DFT results

At the LAK level, Ca2HfZrSbP3 in Pm (remark: doubtful: it includes the strain energy of another functional's geometry) shows an excess enthalpy over a mechanical mixture of P2/m Ca2HfZrSb4 and P2/m Ca2HfZrP4 of 54.64 meV atom⁻¹.